Simulation summary

Crystal; Case; Theory; Remark; Segregation energy relative to the most stable site in bulk Rh (negative = favourable) [eV]
interfacial diffusion of Y along the Ti-terminated Rh(111)–TiN(111) coincidence boundary; matched at 16:13 surface cells, rotated by 13.9°, TiN strained by -0.4% and -0.4%; DFT (PBEsol); "the same calculation in r2SCAN missed its lab check; an idealized interface"; -0.29